First-principles data

We ran DFT-PBEsol on β-Sn3N4 and found that its volume per atom is 17 Å³ per atom.
We ran DFT-HSE06 on Ca2MgInO in P4/mmm (remark: doubtful: it includes the strain energy of another functional's geometry) and found that its mixing energy relative to Ca3InO and Mg3InO in the Pm-3m structure is -15.73 meV per atom.
When a S atom occupying an O lattice site in IrCaSr3O6 in R-3c, #167 (1 in 24) is calculated with DFT-PBEsol, the calculated widest band gap in the vicinity of the Fermi level is 2.178 eV and the calculated energy gap between occupied and unoccupied states is 0.000 eV.
When the (110) facet of AlNiRuMn in F-43m, #216 (8.2 Å film) is calculated with DFT-HSE06, the net magnetic moment μ is 1.2 μB/atom.
We ran DFT-PBEsol on the (100) facet of HfGeSi2O8 in Cmm2, #35 (9.2 Å film) and found that its γ_surf is 1.1 J m-2.
When a neutral C interstitial in RhPt2Cu8 in C2/m (33-atom cell, from the pure elements) is calculated with DFT-PBEsol, the ΔEf is 1.8 eV.
We ran DFT (LDA) on an Au atom occupying a Rh lattice site in PtRh2Ir in P4/mmm, #123 (1 in 16) (remark: doubtful: it includes the strain energy of another functional's geometry) and found that its ΔE_sub is 0.9 eV.
We ran DFT-r2SCAN on Sn2Ge7C3 in Cm, #8 and found that its average DOS within approximately ±0.4 eV of the Fermi level is 0.055 states/eV per atom.